Calculated properties

When the 11 O atoms (those within 4 Å of the defect) at an O vacancy (charge 0; the missing O was bonded to 2 Ga and 2 Zn; nearest metals Ga at 1.5 Å, Zn at 1.5 Å, Ga at 1.9 Å, Zn at 2.9 Å and Ga at 3.5 Å) in amorphous GaZnO_x (Ga/Zn = 1/2) is calculated with r²SCAN (remark: not checked against measurements; a learned potential made the glass), the mean initial-state chemical shift in O 1s binding energy with respect to the same sites in the defect-free host is -0.02 eV.

We ran LAK on r²SCAN geometries on the nearest metal to an H on metal at interstitial H (charge -1) in amorphous GaZnO_x (Ga/Zn = 1/1) (remark: such values missed their lab check; a learned potential made the glass; some sites include a lasting rearrangement of the glass; most sites probably have a lower form) and found that its gallium-71 quadrupolar coupling magnitude C_Q averaged across 9 sites where the atom is gallium is 26.2 MHz, its lower end of the range of unsigned ⁷¹Ga quadrupole couplings C_Q at 9 such gallium sites is 13.1 MHz, its maximum absolute ⁷¹Ga quadrupolar coupling constant C_Q among 9 sites where that atom is Ga is 38.4 MHz and its standard deviation (1σ) of the magnitude of the ⁷¹Ga quadrupolar coupling constant C_Q over 9 sites where that atom is Ga is 10.0 MHz.

When the reaction Si-N + CH3OH → Si-OCH3 + H-N of one molecule with one Si-N bond in amorphous SiBCN with 8% H (modelled as Si28B24N54C8H10) (at one 1.75 Å bond picked as typical, with the attacked Si bonded to 4 N, and the leaving N to 3 Si at angles of 99° and 125° to the bond) is calculated with transition-state theory on r²SCAN+rVV10 (remark: not checked against measurements; the glass is a bond-switching model; other bonds change too; this glass's gap and easiest reactions may be those of defects; may be several orders of magnitude too high; the attacked bond doesn't fully break; no tunnelling or back reaction), the log10 of the first-order rate constant in s⁻¹ at 25 °C for a molecule adjacent to the bond is -54.7 and the log10(r/s⁻¹) for the per-bond rate r at 25 °C and an equilibrium gas pressure of 1 bar is -54.7.

When the etch step (*Ge)GeF3 + H2O(g) → *GeH + GeF3(OH)(g) (H2O breaking the last Ge-Ge back bond; once the site has reacted with 2 F2) on fluorine-terminated germanium (111) with one Ge-F bond per top-layer atom (cell area 1.25 nm²) is calculated with r²SCAN+rVV10 (remark: an adsorbed atom starts beneath the surface; may include the relief of strain in an etched pit; other bonds change too), the ΔZPE of reaction (isolated reactants to isolated products) is -0.04 eV.

When the gas-phase dissociative ionization e⁻ + BMe2(SMe) → BMe2 + SMe⁺ (rearranged) + 2 e⁻ is calculated with CCSD(T)//ωB97X-D3(BJ) (remark: not checked against measurements), the thermodynamic energy threshold E_thr at 0 K is 12.45 eV.

When a substitutional chromium impurity at the titanium site in rutile TiO2 (charge 0, spin 1, about C2 symmetry, nucleus: O with 2 Ti at 1.90 to 2.01 Å and 1 Cr at 1.93 Å, 1.93 Å from the atom with the most spin, mean of 2 alike) is calculated with r²SCAN on HSE06 geometries (remark: in a test radical the isotropic part was over 25% off the all-electron value), the ¹⁷O isotropic hyperfine coupling constant is 0.77 MHz and the electron–nuclear dipolar coupling constant T for ¹⁷O (A∥ = A_iso + 2T) is -2.09 MHz.

When zinc blende ZnO with Na on 8.33% of the cation sites and Al on 8.33% of the cation sites (stress-free, one quasi-random Zn40Na4Al4O48 cell) is calculated with r²SCAN (remark: not checked against measurements), the lattice constant a is 4.562 Å.

We ran r²SCAN+rVV10//rev-vdW-DF2 on scission of surface-bound Ir(CH2CHCH2)(CO) into surface-bound Ir(CO) and CH2CHCH2 on Ir(100) (remark: this method puts whole depositions too far uphill) and found that its surface reaction energy ΔE, each adsorbate in its own cell is 0.02 eV.

When GB diffusion of Ge in the Σ5 (210)[001] symmetric tilt GB of fcc Rh is calculated with RPBE (remark: the same calculation in r2SCAN missed its lab check; may depend on the cell's width), the activation energy for diffusion along [1-20] (including any defect formation energy) is 2.11 eV, the activation energy in the easiest direction minus the bulk value is -1.31 eV and the activation energy of the triple product sδD_gb minus that of bulk diffusion (easiest direction) is -2.09 eV.

When an MFM capacitor at V = 0 (film: Pca21 ZrO2 (111), both electrodes: Ru (0001)) (6 cation planes thick, hcp Ru strained to fit the film, abrupt single-domain model, polarization counted from cubic fluorite, with 1/2 O removed for each outermost cation at its top interface) is calculated with PBEsol with a finer k-mesh on r²SCAN+rVV10 geometries (remark: not checked against measurements), the [E(P↑) − E(P↓)]/A is -0.11 J/m².

When Re [P6_3/mmc, #194] (sheared along [1-100] on (0001), cell otherwise free to relax) is calculated with r²SCAN (remark: in r2SCAN the structure is unstable, or nearly so, even before it's strained), the deformation energy (8.4% strain in shear) is 47.4 meV atom⁻¹, the deformation energy (8.8% strain in shear) is 50.9 meV atom⁻¹, the deformation energy (9.2% strain in shear) is 55.1 meV atom⁻¹, the deformation energy (9.6% strain in shear) is 59.1 meV atom⁻¹ and the deformation energy (10.5% strain in shear) is 66.3 meV atom⁻¹.

When an ordered monolayer of the phosphonic acid C11H23O3P (R-PO(OH)2 → RPO3H* + H*, R = undec-10-enyl, H* on a surface anion) on uncoated wurtzite-phase ZnO (10-10) is calculated with BEEF-vdW on rev-vdW-DF2 geometries (remark: not checked against measurements; a small difference, which magnifies errors; at one density or more, protons moved, so the layer isn't quite the equation's product), the incremental reaction energy per added molecule (2.39 → 2.98 nm⁻², negative if exothermic) is -3.9 eV.

We ran r²SCAN on r²SCAN+rVV10 geometries on reacted CO2 (turned into CH2NO2 (with NH2 from the slab, on Al)) on NH2/NH3-terminated AlN(0001) (3:1, one adsorbate on each top Al atom) (adsorption density 1.00 nm⁻²) (remark: the slab has an unscreened polarization field; other products may be lower) and found that its adsorbate-induced VL shift vs. the surface before adsorption is 0.37 eV.

When an O atom (bonded to C and Ti; accepting an H bond from O; one of 4 alike) of intact adsorbed Ti(OEt)4 on hydroxylated α-Al2O3 (0001) facet with bridge-bonded OH at a surface concentration of 15.3/nm² (adsorption density 0.73 nm⁻²) is calculated with r²SCAN ΔSCF on r²SCAN+rVV10 geometries (remark: its lab check passed, but had no case like this), the O 1s binding energy (referenced to the vacuum level of the adsorbate-free surface, calibrated to one measured line) is 535.87 eV, the O 1s chemical shift referenced to the substrate's own O 1s line is 1.63 eV, the O 1s initial-state shift vs. the substrate line is 1.91 eV and the screening component of the substrate-referenced oxygen 1s binding-energy shift is -0.28 eV.

When the etch step (*Ge)(*GeF)(*Si)SiF + F(g) → (*Ge)(*GeF)SiF2 + *Si• (F• breaking the Si-Si back bond) on Si0.5Ge0.5(100)-(2×1), with one F on each dimer atom (at a site where one Si atom starts bonded to F at 1.59, Si at 2.36, Ge at 2.39, Ge at 2.47 Å, 1.22 nm² cell) is calculated with HSE06-D3(BJ)//r²SCAN+rVV10 (remark: this method missed its lab check on barriers; a barrierless path may exist; its electronic state is in doubt; one random arrangement of the alloy; semilocal DFT tends to lower or remove radicals' barriers; the etchant has already bound at the start; the saddle may be that of another motion), the activation energy from the initial state is 0.36 eV and the transition-state energy relative to the separated reactants is -2.31 eV.

We ran rev-vdW-DF2 on the reaction MoOCl4* + Al* → MoOCl3* + AlCl* on Mo(110) precovered with 14.3 Al per nm² (1.12 nm² cell) (remark: this method missed its lab check on clean surfaces' barriers; it may split as it lands; only an estimate, as no saddle converged) and found that its ΔE‡ from the separately adsorbed reactants is 0.68 eV.

When the reaction AlClI* → AlI* + Cl* on Al/Cu-terminated θ-CuAl2(101) is calculated with RPBE//rev-vdW-DF2 (remark: this method puts whole depositions too far uphill), the surface reaction energy ΔE, each adsorbate in its own cell is -0.12 eV.

When the reaction O-GaMe2* + iPrOH → O-GaMe(OiPr)* + CH4 (co-reactant's ligand exchange; following O-H* + GaMe3 → O-GaMe2* + CH4; the grafted Ga is bonded to one O and one OH of the surface) on (101) surface of α-cristobalite SiO2 with 4.9 Q³ silanols per nm² (cell area 1.63 nm²) is calculated with r²SCAN+rVV10, the length of the new gallium–oxygen bond in the reaction product is 1.85 Å and the length of the new hydrogen–oxygen bond in the reaction product is 0.99 Å.

We ran PBEsol ΔSCF on r²SCAN+rVV10 geometries on a surface Hf atom (bonded to 6 O, and to N of the adsorbate; 1.1 Å below the adsorbate-free surface's top heavy atom) beside the adsorbed product of the step O-Hf(C5H5)(NMe2)2* + H2O → O-Hf(C5H5)(NMe2)(OH)* + HNMe2 (earlier: HfCp(NMe2)3 binds at O-H and loses NMe2 as HNMe2) on HfO2(001) (monoclinic, hydroxylated, bridging OH at 7.6 nm⁻²) (adsorption density 0.95 nm⁻²) (remark: its lab check passed, but had no case like this; the product may have lower forms; less sure for a transition metal in a compound) and found that its Hf 4f7/2 chemical shift referenced to the substrate's own Hf 4f7/2 line is 0.13 eV.

We ran HSE06-D3(BJ)//r²SCAN+rVV10 on the etch step *GaCl + *N + HF(g) + HF(g) → *GaCl-F + *N-H + HF(g), where F is shared with Ga and Ga (HF splitting its H-F bond over GaCl and N, with a second HF as the proton's relay) on GaN(0001) with three Cl for every four top Ga atoms (initial d(N–Ga) = 1.93, 1.94, 1.95, 1.98 Å at one N site, 1.05 nm² supercell) (remark: not checked against measurements; a higher saddle may lie on the way; other bonds change too; the polar slab has an unscreened field; the saddle covers only a later part of the step) and found that its intrinsic activation energy (relative to the adsorbed reactant) is 1.88 eV, its transition-state energy relative to the separated reactants is 0.99 eV and its overall barrier including desorption (largest rise from any state to a later one) is 1.88 eV.

We ran r²SCAN+rVV10 on Al-for-Ge substitution in suspended single-layer GeSe with puckered (phosphorene-like) structure and found that its thermodynamically stable charge state with the Fermi level at mid-gap is 0.00 e.

When N on O's site next to P on Si's site in HfSiO4 [I41/amd] (charge +1, spin 1/2, about Cs symmetry, nucleus: Hf with 7 O at 2.11 to 2.42 Å and 1 N at 2.32 Å, 2.32 Å from the atom with the most spin) is calculated with r²SCAN on HSE06 geometries (remark: the isotropic part lacks core polarization), the isotropic hyperfine coupling constant of ¹⁷⁷Hf is -15.1 MHz and the dipolar ¹⁷⁷Hf hyperfine coupling constant T (A∥ = a_iso + 2T) is -0.61 MHz.

When a free-standing (100) slab, 1.75 nm thick, of CoSi [P2_13, #198] (32 atomic layers, Co/Si termination on both surfaces, each cut 0.87 Å above the next Co/Si layer, ordered O adlayer on the top surface at 5.2 atoms/nm², T = 300 K, transport along the higher-conductance in-plane <100> direction) is calculated with RPBE on rescaled r²SCAN geometries (remark: not checked against measurements), the G_ball/W is 4.21 G₀/nm, the ballistic conductance per unit cross-sectional area is 0.183 ×10¹⁵ S/m², the (G_bal/A)/(G_bal/A)_bulk is 2.43, the conductivity relative to bulk at the same constant relaxation time is 1.97 and the ratio of majority-spin to total ballistic conductance is 57 %.

We ran HSE on interstitial H near the interfaces of the HfO2/SiO2 stack on Si(110) (1.8 Å into the amorphous SiO2 from interface 1, the upper (110) face of Si against SiO2, bonded to 1 O at charge +1, bonded to 1 Hf + 1 Si at charge -1) (remark: one site in one model; its depth differs with its charge) and found that its total spin magnetic moment (q = -1) is 0.00 μB, its shortest bond distance from the H atom, to a neighbouring Si, charge state -1 is 1.701 Å and its intrinsic atomic orbital (IAO) partial charge of H in charge state -1 is -0.26 e.